Calculated properties

formula & symmetry & method & computed band gap [eV] \\
\hline
Zr4CN3 & P-3m1 & DFT-r2SCAN & 0.00 \\